DFT results

Crystal & Space group & System & Theory & Remark & Result \\
\hline
ScGa2AlSe6 & R3, #146 & - & LDA & - & hole mass (harmonic mean over directions) 0.789 m_e; shear modulus (Hill average) 26.84 GPa; Young's modulus (Hill average) 72.29 GPa; elastic constant C11 122.5 GPa; elastic constant C12 65.83 GPa \\
Pb2ZrTiO6 & Amm2 & - & PBE & - & hole mass (harmonic mean over directions) 0.589 m_e \\
Y3AlO6 & Cm, #8 & biaxially strained by -1.2% in the (001) plane & PBEsol & doubtful & hole mass (harmonic mean over directions) 3.106 m_e \\
ordered Cd0.5Zn0.5Te & P3m1, #156 & - & GLLB-SC & - & hole mass (harmonic mean over directions) 0.242 m_e \\
Sr3HfTi2O9 & P4/mmm, #123 & +1.2% axial strain in the [001] direction & r2SCAN+rVV10 & - & hole mass (harmonic mean over directions) 1.425 m_e \\
monoclinic Na2CO3 & - & biaxially strained by -1.5% in the (001) plane & mBJ & doubtful & hole mass (harmonic mean over directions) 3.889 m_e \\
cubic BaCl2 & Fm-3m & +1% uniaxial strain along [001] & PBEsol & - & hole mass (harmonic mean over directions) 1.121 m_e; energy relative to the unstrained cell 0.336 meV/atom; uniaxial stress, positive in tension 0.438 GPa \\
ordered Hf0.5Zr0.25Ti0.25O2 & Pm, #6 & - & PBEsol & doubtful & hole mass (harmonic mean over directions) 1.463 m_e \\
MgCdSn2O6 & R3 & +2% biaxial strain in the (0001) plane, other dimensions held & PBEsol & - & hole mass (harmonic mean over directions) 2.291 m_e; energy relative to the unstrained cell 11.16 meV/atom; mean in-plane stress, positive in tension 7.459 GPa \\
Ge5Si7 & P3m1 & - & PW91 & - & hole mass (harmonic mean over directions) 0.177 m_e \\
ordered AlP0.25As0.5Sb0.25 & Pm, #6 & - & PBE+D3 & - & hole mass (harmonic mean over directions) 0.365 m_e \\
NaSnP & P63mc & +1% biaxial strain in the (10-10) plane & RPBE & - & hole mass (harmonic mean over directions) 0.457 m_e; energy relative to the unstrained cell 0.991 meV/atom; mean in-plane stress, positive in tension 0.585 GPa \\
La2YLuO6 & P3m1 & +1% uniaxial strain along [11-20] & revPBE & doubtful & hole mass (harmonic mean over directions) 3.485 m_e \\
GaSe & - & freestanding sheet & PBE & - & hole mass (harmonic mean over directions) 3.166 m_e \\
ScAlO3 & R32, #155 & under an applied pressure of 2 GPa & revPBE & doubtful & hole mass (harmonic mean over directions) 1.248 m_e \\
Th2N2S & I4/mmm, #139 & - & LDA & doubtful & hole mass (harmonic mean over directions) 0.457 m_e \\